The (11-20) surface of Al2PAs in P3m1 (5.9 Å film) was studied in PET-OMat-S (machine-learned potential), where its surface energy σ equals 0.74 J/m².